{"compound": "YCu3P2", "space_group": "P-3m1", "method": "r²SCAN+rVV10", "cell volume per atom [Å^3/atom]": 14.7}
{"compound": "Cd2HfTiO6", "space_group": "R3", "method": "DFT-HSE06", "cell volume per atom [Å^3/atom]": 12.5}
{"compound": "NiAl8MoTiTa", "space_group": "P3m1, trigonal", "method": "EAM (force field)", "remark": "doubtful: it relaxed to a cell whose proportions differ from the given one's by over 8%", "cell volume per atom [Å^3/atom]": 16.4}
{"compound": "SnZnHg2S4", "space_group": "P-42m", "method": "DFT-r2SCAN", "cell volume per atom [Å^3/atom]": 25.9}